DFT results

Within DFT-r2SCAN, F6FeK [R-3m, rhombohedral] (remark: doubtful) is found to have an electron effective mass of 5.90 m0. Within DFT (LDA), CGe2Si [P-4m2, tetragonal] (uniaxial [110] strain of +2.25%, laterally clamped) is found to have a near-Fermi-level density of states (DOS, window half-width ≈ 0.2 eV) of 0.064 states/eV per atom, an E_strain of 4.384 meV/atom and a uniaxial tensile stress (negative in compression) of 4.233 GPa.